formula & system & functional & remark & result \\
\hline
hydroxylated m-HfO$_{2}$(001), 7.6 OH nm⁻² in bridging sites & recoil ejection of Hf from the surface, kick along the outward normal to the Hf atom, which has 6 Hf-O bonds to the surface and lies 1.70 Å below the highest atom, 1.06 nm² cell at 0 K & r2SCAN+rVV10 on r2SCAN geometries & not checked against measurements & frozen-atom removal energy (to take neutral Hf far away with every atom frozen) 25.01 eV \\
initially bare Cu(100), then modified (added Cl: 3.9 per nm²) & recoil ejection of Cu from the surface, kick along the outward normal to the Cu atom, which has 8 Cu-Cu and 1 Cu-Cl bonds to the surface and lies 1.69 Å below the highest atom, 1.01 nm² cell at 0 K & PBEsol on r2SCAN geometries & the same calculation in r2SCAN missed its lab check on differences between elements' cohesive energies & frozen-atom removal energy (to take neutral Cu far away with every atom frozen) 4.66 eV \\
initially clean Al(111) with 14.5 H atoms added per nm² & recoil ejection of AlH from the surface, kick along the outward normal to the group AlH as a whole, which has 3 Al-H bonds to the surface and whose Al lies 1.58 Å below the highest atom, 0.83 nm² cell at 0 K & DFT (r2SCAN) & this method missed its lab check on differences between elements' cohesive energies & frozen-atom removal energy (to take neutral AlH far away with every atom frozen) 4.91 eV \\
initially bare TiN(100), then modified (N replaced by O: 11.2 per nm²) & recoil ejection of O from the surface, kick along the outward normal to the O atom, which has 4 O-Ti bonds to the surface and is outermost, 0.71 nm² cell at 0 K & r2SCAN+rVV10 on r2SCAN geometries & not checked against measurements & frozen-atom removal energy (to take neutral O far away with every atom frozen) 8.86 eV \\
initially bare Mo(100), then modified (added S: 1.3 per nm²) & recoil ejection of S from the surface, kick along the outward normal to the S atom, which has 5 S-Mo bonds to the surface and is outermost, 0.79 nm² cell at 0 K & PBEsol on r2SCAN geometries & the same calculation in r2SCAN missed its lab check on differences between elements' cohesive energies & frozen-atom removal energy (to take neutral S far away with every atom frozen) 7.39 eV \\
amorphous Al$_{2}$O$_{3}$ (bare surface) & recoil ejection of Al from the surface, kick along the outward normal to the Al atom, which has 4 Al-O bonds to the surface and lies 1.23 Å below the highest atom, 1.11 nm² cell at 0 K & HSE06 on r2SCAN geometries & not checked against measurements; a learned potential made the glass & frozen-atom removal energy (to take neutral Al far away with every atom frozen) 15.25 eV \\
Si(100)(2×1) with H–Si–Si–H dimers after replacement of H by Br to a coverage of 1.7 × 10¹⁴ atoms/cm² & recoil ejection of SiBr from the surface, kick along the outward normal to the group SiBr as a whole, which has 3 Si-Si bonds to the surface and whose Si lies 2.08 Å below the highest atom, 1.18 nm² cell at 0 K & HSE06 on r2SCAN geometries & the same calculation in r2SCAN missed its lab check on differences between elements' cohesive energies & frozen-atom removal energy (to take neutral SiBr far away with every atom frozen) 6.48 eV \\
Ge(100)-(2×1), with one H on each dimer atom & recoil ejection of GeH from the surface, kick along the outward normal to the group GeH as a whole, which has 3 Ge-Ge bonds to the surface and whose Ge lies 1.45 Å below the highest atom, 1.28 nm² cell at 0 K & PBEsol on r2SCAN geometries & the same calculation in r2SCAN missed its lab check on differences between elements' cohesive energies & frozen-atom removal energy (to take neutral GeH far away with every atom frozen) 5.84 eV \\
rearranged form of amorphous SiO2 with free OH, then modified (added HF: 5.5 per nm²) & recoil ejection of SiF2 from the surface, kick along the outward normal to the group SiF2 as a whole, which has 2 Si-O bonds to the surface and whose Si lies 2.10 Å below the highest atom, 1.45 nm² cell at 0 K & RPBE on r2SCAN geometries & not checked against measurements; a learned potential made the glass & frozen-atom removal energy (to take neutral SiF2 far away with every atom frozen) 9.28 eV \\